| Compound | Symmetry | Method | Result |
|---|---|---|---|
| Rb2TeO3 | P-3 | r2SCAN | position of the hole polaron level relative to the valence band edge 1.47 eV; self-trapping energy for holes 0.608 eV |
| Mg4Se3S | R3m | r2SCAN+rVV10 | position of the hole polaron level relative to the valence band edge 0.57 eV; self-trapping energy for holes 0.16 eV |
| SSiTe | No. 14 | r2SCAN+rVV10 | position of the hole polaron level relative to the valence band edge 0.72 eV; self-trapping energy for holes 0.20 eV |
| SbPO2F6 | P-1 | r2SCAN+rVV10 | position of the hole polaron level relative to the valence band edge 3.01 eV; self-trapping energy for holes 1.184 eV |
| Mg₂N₈Si₅ | No. 9 | r2SCAN | position of the hole polaron level relative to the valence band edge 1.34 eV; self-trapping energy for holes 0.43 eV |
| LuAlO3 | Pnma | r2SCAN | position of the hole polaron level relative to the valence band edge 1.38 eV; self-trapping energy for holes 0.45 eV |
| KLaSi(CN2)4 | P21212 | r2SCAN+rVV10 | position of the hole polaron level relative to the valence band edge 1.27 eV; self-trapping energy for holes 0.46 eV |
| BaCa6O(PO4)4 | R-3m | r2SCAN | position of the hole polaron level relative to the valence band edge 2.68 eV; self-trapping energy for holes 1.34 eV |
| zircon-type HfO₄Si | - | r2SCAN | position of the hole polaron level relative to the valence band edge 1.36 eV; self-trapping energy for holes 0.363 eV |
| Al₂GeMgN₄ | No. 121 | r2SCAN | position of the hole polaron level relative to the valence band edge 0.94 eV; self-trapping energy for holes 0.30 eV |
| HfO₄Zr | No. 115 | r2SCAN | position of the hole polaron level relative to the valence band edge 2.46 eV; self-trapping energy for holes 0.705 eV |
| LiN₃ | No. 12 | r2SCAN+rVV10 | position of the hole polaron level relative to the valence band edge 1.34 eV; self-trapping energy for holes 0.50 eV |
| C₄F₁₂P₂ | No. 2 | r2SCAN+rVV10 | position of the hole polaron level relative to the valence band edge 0.91 eV; self-trapping energy for holes 0.333 eV |
| MoO₆Sr₃ | No. 148 | r2SCAN | position of the hole polaron level relative to the valence band edge 2.24 eV; self-trapping energy for holes 0.88 eV |
| BaMgO₂ | No. 152 | r2SCAN | position of the hole polaron level relative to the valence band edge 1.45 eV; self-trapping energy for holes 0.54 eV; O-centered hole polaron level depth 1.45 eV |
| zircon-type LuVO4 | I41/amd | r2SCAN | position of the hole polaron level relative to the valence band edge 0.81 eV; self-trapping energy for holes 0.293 eV |
| O₈SiSn₆ | No. 216 | r2SCAN | position of the hole polaron level relative to the valence band edge 0.55 eV; self-trapping energy for holes 0.112 eV |
| defect chalcopyrite Al₂HgS₄ | - | r2SCAN | position of the hole polaron level relative to the valence band edge 1.32 eV; self-trapping energy for holes 0.38 eV |
| Al₅Bi₃O₁₂ | No. 230 | r2SCAN | position of the hole polaron level relative to the valence band edge 0.98 eV; self-trapping energy for holes 0.303 eV |
| kappa-Na₂O₅Si₂ | - | r2SCAN | position of the hole polaron level relative to the valence band edge 2.55 eV; self-trapping energy for holes 1.09 eV |
| BaLa2O4 | Fd-3m | r2SCAN | position of the hole polaron level relative to the valence band edge 1.27 eV; self-trapping energy for holes 0.47 eV; O-centered hole polaron level depth 1.27 eV |
| BiClF₃K | No. 61 | r2SCAN | position of the hole polaron level relative to the valence band edge 3.31 eV; self-trapping energy for holes 1.28 eV; hole polaron migration barrier 0.634 eV |
| K2ZnSe2 | Ibam | r2SCAN | position of the hole polaron level relative to the valence band edge 0.88 eV; self-trapping energy for holes 0.205 eV |
| P4S6 | P21/m | r2SCAN+rVV10 | position of the hole polaron level relative to the valence band edge 0.60 eV; self-trapping energy for holes 0.063 eV |
| karrooite (MgO₅Ti₂) | No. 63 | r2SCAN | position of the hole polaron level relative to the valence band edge 2.05 eV; self-trapping energy for holes 0.591 eV |
| ZnWO4 | P2/c | r2SCAN+rVV10 | position of the hole polaron level relative to the valence band edge 1.41 eV; self-trapping energy for holes 0.345 eV |
| chalcopyrite MgN₂Si | - | r2SCAN | position of the hole polaron level relative to the valence band edge 0.97 eV; self-trapping energy for holes 0.27 eV |
| BaF₁₀Te₂ | No. 15 | r2SCAN+rVV10 | position of the hole polaron level relative to the valence band edge 3.60 eV; self-trapping energy for holes 1.231 eV |
| HfO₅Y₂ | No. 63 | r2SCAN | position of the hole polaron level relative to the valence band edge 2.02 eV; self-trapping energy for holes 0.698 eV |
| CaO₃Te | No. 4 | r2SCAN | position of the hole polaron level relative to the valence band edge 2.27 eV; self-trapping energy for holes 0.81 eV |
| K2Si4O9 | P-1 | r2SCAN | position of the hole polaron level relative to the valence band edge 2.84 eV; self-trapping energy for holes 1.32 eV |
| tetragonal KN₃ | - | r2SCAN+rVV10 | position of the hole polaron level relative to the valence band edge 0.99 eV; self-trapping energy for holes 0.37 eV |